DFT results

formula; symmetry; functional; net magnetization [μB per atom]
K2Na2Mg3H10; I4/mmm; r²SCAN; 0.00
CaAg; Cmcm; r²SCAN; 0.00
SrPd3S4; Pm-3n; r2SCAN+rVV10; 0.00
AcH3; Fm-3m; r2SCAN+rVV10; 0.00